BaHfAs2 in R-3m, neutral As vacancy, 28-atom cell, from the pure elements; MACE-MPA-0 (machine-learned potential); defect formation enthalpy ΔHf: 2.31 eV
PbCd3S3Se in Cm, neutral Pb vacancy (next to 2 S and 2 Se), 32-atom cell; TPSSh (remark: doubtful); theoretical width of the largest electronic gap close to EF: 0.528 eV; net μ_spin per cell: 0.500 μB; maximum local spin moment: 0.049 μB
Bi1 Ca1 Li1 in Pnma, (100) face, film thickness 7.7 Å; DFT-r2SCAN; IP: 3.64 eV
La1 Rh1 Si2 in P21/m, neutral Va_La, calculated in a cell of 32 atoms; GAM; near-Fermi-level density of states (DOS, window half-width ≈ 0.4 eV): 0.575 states/eV per atom
Hf3TiS3Se5 in Pm, sheet, 1 layer; HSE06+D3(BJ); electron affinity (EA): 5.13 eV
Sc6 Si1 Sn2 in P-62m; DFT (LDA); near-Fermi-level density of states (DOS, window half-width ≈ 0.2 eV): 1.536 states/eV per atom
La1 Mg3 in P63/mmc, (0001) face, film thickness 5.2 Å; DFT-r2SCAN; work function: 3.34 eV
ilmenite-type CaSnO3, (11-20) face, film thickness 5.5 Å; r²SCAN+rVV10; electron affinity (EA): 3.51 eV
SrBiO2Cl in P21/m; TM (remark: doubtful: it includes the strain energy of another functional's geometry); formation enthalpy: -2.14 eV/atom
Ag3 Hf1 S4 in P-43m, neutral Va_S, pure-element reservoirs, 32-atom supercell; DFT-PBEsol; defect formation enthalpy ΔHf: 1.52 eV
Ag1 Ga1 O2 in Pna21; SevenNet-0 (machine-learned potential); formation enthalpy: -1.20 eV/atom
Nb5Si3 in P63/mcm, Sb substituting for Nb (8-fold site), 1 in 20; LDA (VWN); near-Fermi-level density of states (DOS, window half-width ≈ 0.4 eV): 0.722 states/eV per atom